First-principles data

| formula | space group | case | method | result |
|---|---|---|---|---|
| Ca6Ta7N14 | P63/m | - | DFT (r2SCAN) | formation energy -1.30 eV/atom |
| CuNi3O4 | I4/mcm | - | hybrid DFT (HSE06) | highest vibration at Γ, without the longitudinal shift, in HSE06 587 cm⁻¹; strength of the strongest infrared line in HSE06 2306 km/mol per formula unit; strength per volume of all the infrared lines in HSE06 61.27 km/mol per Å³; share of the strongest infrared line in the strength of all, in HSE06 51 %; frequency of the strongest infrared line in HSE06 350 cm⁻¹ |
| Zr2Nb2In | P4/nmm | - | DFT-PBEsol | net magnetic moment 0.00 μB/atom |
| Mg2HgSe3 | Cc | - | r²SCAN+rVV10 | formation energy -1.03 eV/atom |
| antifluorite K2O | Fm-3m | (331) facet | DFT (r2SCAN) | surface energy 0.33 J/m2 |
| ScHfTe3 | P3m1 | - | DFT (r2SCAN) | formation energy -1.06 eV/atom |
| Sc2O | P-3m1 | - | DFT-PBEsol | volume 15.2 Å³/atom |
| NbGa3 | I4/mmm | spin-orbit: if heavy | phonons alone in r²SCAN, at 300 K | phonon-limited resistivity at 300 K 25.22 μΩ cm; mean free path of electrons at 300 K in r2SCAN, with any correction for spin-orbit coupling 28.1 nm |
| KNaV2Mo2O12 | P1 | - | hybrid DFT (HSE06) | calculated band gap 2.96 eV |
| Ba3CaMg5Bi6 | Cm | - | DFT (r2SCAN) | shear modulus 22 GPa; Young's modulus 55 GPa |
| Sr2TiTaO6 | Fm-3m | (110) facet | DFT (r2SCAN) | work function 2.68 eV |
| Tm3S4 | C2/m | - | r²SCAN+rVV10 | width of the clear window above the lowest plasmon 1.68 eV; width of the hyperbolic range of photon energy 0.13 eV; chroma C* 15; lightness L* 36; redness a* 0.00; yellowness b* -15 |
| InPSe2S2 | C2/m | - | the static χ⁽²⁾, static, by perturbation theory | largest static d for like polarisations 0.00 pm/V; powder-averaged static d 0.00 pm/V |
| NiPdS2 | Pmmm | temperature: 300 | Boltzmann equation in PET-MAD, on a structure that the potential relaxed and DFT didn't | mean lattice thermal conductivity at 300 K by the Boltzmann equation in a learned potential 38.39 W/(m K); lattice thermal conductivity in its best direction at 300 K by the Boltzmann equation in a learned potential 44.44 W/(m K); lattice thermal conductivity in its worst direction at 300 K by the Boltzmann equation in a learned potential 28.53 W/(m K); ratio of the best direction's lattice thermal conductivity to the worst's at 300 K by the Boltzmann equation in a learned potential 1.56; mean lattice thermal conductivity with one isotope of each element at 300 K by the Boltzmann equation in a learned potential 41.30 W/(m K); mean width of the phonons, as a share of their frequency, at 300 K by the Boltzmann equation in a learned potential 0.93 % |
| La4Al4Ge6Si12O13 | Immm | - | DFT (r2SCAN) | formation energy -1.91 eV/atom |
| BePdSe2 | P42/mmc | - | DFT (r2SCAN) | bulk modulus 85 GPa |